amorphous GaZnO_x (Ga/Zn = 5/1), O atom (neighbours Ga at 1.88 Å (which has 5 O), Ga at 1.88 Å (4 O), Ga at 1.97 Å (5 O)), quenched, defect-free, sample ID 1
functional: HSE06 ΔSCF on r2SCAN geometries
remark: not checked against measurements; a learned potential made the glass
oxygen 1s core-level binding energy minus its mean value in the film without defects: 0.30 eV

wurtzite AlN with 25% Sc on the cation sublattice, no applied stress, one quasirandom Al36Sc12N48 supercell, single-domain homogeneous reversal by way of the h-BN-type structure
functional: DFT (r2SCAN)
½ΔP on switching, c-axis component: 117.3 μC/cm2

TiN (100), bare, reaction APTES → C9H22NO3Si* + H* (by N-H scission, with the H going to the surface's N; APTES = (3-aminopropyl)triethoxysilane), 1.16 nm² supercell, gas pressure 10 Pa
functional: transition-state theory on r2SCAN+rVV10
remark: this method missed its lab check on sticking probabilities; crowded by its periodic images; with estimated vibrations
log10(ν / s⁻¹) of the reaction out of the adsorbed state at 250 °C: 14.6
log10(k/s⁻¹) from the adsorbed state at 250 °C: 0.9

polar Pca2₁ phase of Hf0.5Zr0.5O2 with 3.12 cat.% Ge and 3.12 cat.% Ti, zero external stress, one Hf15Zr15GeTiO64 SQS supercell, one domain, index 1 for the long axis and 3 for the polar axis, pointing along P relative to fluorite
functional: DFT (r2SCAN)
remark: not checked against measurements
piezoelectric tensor element e33: -1.75 C m⁻²
piezoelectric tensor element e31: -2.95 C m⁻²
piezoelectric tensor element e32: -2.02 C m⁻²
piezoelectric tensor element e15: -0.54 C m⁻²
piezoelectric tensor element e24: 0.83 C m⁻²

Ru (ruthenium metal) (space group P6_3/mmc), suspended (10-10)-oriented film, 3.05 nm in thickness,, 26 atomic layers, both surfaces Ru-terminated and cleaved 0.78 Å above the next layer, T = 300 K, transport along [1-210]
functional: PBEsol on rescaled r2SCAN geometries
remark: not checked against measurements; functionals differ widely on its moments
ballistic conductance per unit width at E − E_F = -0.2 eV: 51.3 G₀/nm
ballistic conductance per unit width at E − E_F = -0.1 eV: 51.1 G₀/nm
ballistic conductance per unit width at E − E_F = +0.1 eV: 49.6 G₀/nm
ballistic conductance per unit width at E − E_F = +0.2 eV: 51.9 G₀/nm

W (110), bare, reaction Ru(tmm)(CO)3 → C7H5O3Ru* + H* (by C-H scission; Ru(tmm)(CO)3 = tricarbonyl(trimethylenemethane)ruthenium) at a full inhibitor layer of pyridine (bound by pyridine → C5H4N* + ½ H2; 4.7 per nm²), less one molecule per cell,, 1.48 nm² supercell, gas pressure 10 Pa
functional: transition-state theory on optB88-vdW//r2SCAN+rVV10
remark: not checked against measurements; from a constrained structure, not a true saddle; the inhibitors move aside, over an unknown barrier; the top may be a constrained point on the way into the layer; with estimated vibrations
activation energy of the reaction from the adsorbed state, from the local Arrhenius slope at 250 °C: 0.81 eV
log10(k/s⁻¹) from the adsorbed state at 250 °C: 2.7
common logarithm of the rate coefficient for the reverse process (per second) at 250 °C: 1.8
base-10 logarithm of the reactive sticking coefficient, 250 °C: -8.7

regular Al-O bonding site near the all-amorphous interface of Al2O3 on In3GaZn2O8, 2.8 Å into the amorphous Al2O3 from interface 2, total charge 0, reaction: Al-O + H2 → Al-H + H-O
functional: HSE06 + transition-state theory with a kT/h prefactor
remark: one path at one site in one model; not checked against measurements
order of magnitude, log10(k/s⁻¹), of the forward rate with zero-point vibrational energy correction at 125 °C: 5.4
order of magnitude, log10(k/s⁻¹), of the forward rate with zero-point vibrational energy correction at 400 °C: 8.7

gas-phase reaction Y(iBu)3 → Y(iBu)2 + iBu
functional: PBE0-D3(BJ)
remark: not checked against measurements
bond strength as the dissociation enthalpy at T = 298 K: 276.8 kJ mol⁻¹
ΔS_rxn at 298 K and 1 bar: 212 J/(mol K)

DB_In (back bonds to 2 P + 1 O) near the Al2O3/InP interface on the In-terminated (001) face of InP, 0.4 Å into the InP from interface 1, the upper cation-terminated (001) face of InP against Al2O3, Fermi level at the VBM of InP, against H2 molecules
functional: DFT (r2SCAN)
remark: one site in one model; not checked against measurements
defect formation energy from the H-passivated site, charge state 0: 0.46 eV
defect formation energy from the H-passivated site, charge state -1: 1.63 eV

lanthanum-doped TiO2 anatase with interstitial lithium (1 La in place of Ti and 1 Li_int in 8 formula units), relaxed to zero stress, lowest-energy configuration sampled, SG P1
functional: DD-PBE0 on r2SCAN+rVV10 geometries
remark: not checked against measurements
calculated E_g: 3.4 eV

gas-phase reaction CH2NCCH → CH2N + CHC
functional: a collision-limit estimate on CCSD(T)//PBE0-D3(BJ) with Lindemann falloff
remark: not checked against measurements
log10 of the upper limit to the rate constant in s⁻¹ at 300 °C in 100 Pa of N2: -22.1

gas-phase reaction HfI4 + SiH3OSiOSiH3 → Hf(SiI(OSiH3)2)I3, second reactant: a molecular model of a twofold Si, which is a silylene; surface modeled: silica
functional: PW6B95-D3(BJ)//ωB97X-D3(BJ)
remark: not checked against measurements; the new group bends back onto the metal, which a surface may not allow; the bond is only partly broken in the product
enthalpy of reaction at 298 K: -79.1 kJ mol⁻¹

antiparallel bilayer of GaS in AbbA BaaB stacking, stacking listed bottom to top, anions in uppercase
functional: optB86b-vdW
remark: not checked against measurements; sensitive to the choice of valence shells
vertical distance between the nearest atomic planes of adjacent layers: 3.150 Å

diffusion of the Al vacancy along the Σ5 (310)[001] symmetric tilt grain boundary in CsCl-type IrAl
functional: RPBE
remark: not checked against measurements
defect segregation energy, E_seg, from the IrAl bulk to the boundary (negative for attraction): 0.37 eV

amorphous Al2O3 with 7.2 OH/nm², reaction O-[C2H6ClSi]* + MoCl5 → O-MoCl4* + [C2H6ClSi]Cl at a full inhibitor layer of dichlorodimethylsilane (bound by SiMe2Cl2 + H* → SiC2H6Cl* + HCl; 3.6 per nm²), less one molecule per cell,, A = 1.11 nm² per cell
functional: rev-vdW-DF2//r2SCAN+rVV10
remark: not checked against measurements; one patch of a glass that a learned potential made; the slab has a lower form
reaction energy with the products still adsorbed, referenced to the separated reactants: -0.70 eV

Cu2O(100) with a bridging OH density of 5.6 nm⁻², as a model of the native oxide on Cu, tricarbonyl(trimethylenemethane)ruthenium adsorbed on a full inhibitor layer of acetylacetone (enol) (bound by Hacac + OH* → C5H7O2* + H2O; 2.8 per nm²), less one molecule per cell,, A = 1.43 nm² per cell
functional: r2SCAN+rVV10
remark: not checked against measurements
E_ads of the molecule (negative = bound): -0.64 eV

α-quartz silicon dioxide, iridium at the silicon position, charge -3, spin 1, about C1 symmetry, nucleus: Si with 4 O at 1.56 to 1.65 Å, 3.36 Å from the atom with the most spin
functional: DD-PBE0 on HSE06 geometries
remark: the ground state is unsure
spin density integrated over the atom's Voronoi cell: 0.009 electrons

Al2Pt3Sr (space group P6/mmm)
functional: DFT (r2SCAN)
remark: not checked against measurements; the lattice has imaginary phonons at 295 K in one or more functionals
ρ₀λ product along a (constant mean free path approximation): 34.7 ×10⁻¹⁶ Ω m²
product of bulk resistivity and electron mean free path for current along c, with constant mean free path: 7.33 ×10⁻¹⁶ Ω m²
directionally averaged resistivity–mean free path product, constant-λ approximation: 15.5 ×10⁻¹⁶ Ω m²

amorphous InZnO_x (In/Zn = 1/3), O atom (bonded to 1 In and 3 Zn; 2.91 Å from the defect) at an O vacancy holding two H (charge +2; as one H on metal and a hydroxyl; the missing O was bonded to 1 In and 3 Zn; nearest metals Zn at 1.9 Å, Zn at 1.9 Å, In at 2.4 Å, Zn at 2.5 Å and Zn at 3.0 Å)
functional: DFT (r2SCAN)
remark: such values missed their lab check; a learned potential made the glass
¹⁷O quadrupolar coupling constant C_Q: -1.33 MHz
η_Q: 0.74

single tungsten atom on free-standing graphene with a four-atom vacancy centred on one C with its three neighbours, its 6 edge atoms each bonded to one H
functional: rev-vdW-DF2 on r2SCAN+rVV10 geometries
remark: the same calculation in r2SCAN+rVV10 missed its lab check; a lower state that displaces an atom of the sheet isn't counted
maximum binding energy over all sites, relative to the free atom (positive = bound): 2.83 eV
ΔE at the most stable site, relative to an adatom on the defect-free sheet: -2.15 eV

Ti substituting for Si at the asymmetric 82° grain boundary (-1 3 -2)/(-1 0 1) in C54 TiSi2, lowest arrangement found, 2.48 antisite atoms per nm², with a the shortest axis and c the longest
functional: DFT (r2SCAN)
remark: not checked against measurements
per-antisite average segregation energy relative to a bulk TiSi2 substitutional site (negative values favour segregation): -1.84 eV

gas-phase electron-impact dissociative ionization e + SiCl2I2 → SiCl2I⁺ + I + 2e
functional: ωB97M-V//ωB97X-D3(BJ)
remark: not checked against measurements
0 K thermochemical threshold energy: 10.50 eV

CH3CH(CH2)OH(ads) → CH3C(CH2)OH(ads) + H(ads) on the Co(0001) surface
functional: r2SCAN+rVV10//rev-vdW-DF2
remark: not checked against measurements
reaction energy E_rxn, non-interacting separate adsorbates: -0.42 eV

OOH(ads) → O2(ads) + H(ads) on the Cu(111) surface
functional: harmonic transition-state theory on rev-vdW-DF2
remark: this method missed its lab check on barriers
log10 of the forward rate constant in s⁻¹ at 200 °C: 1.2
log10 of the forward rate constant in s⁻¹ at 300 °C: 3.2
log10 of the forward rate constant in s⁻¹ at 400 °C: 4.7
log10 of the backward rate constant in site⁻¹ s⁻¹ at 300 °C and unit coverages: 6.9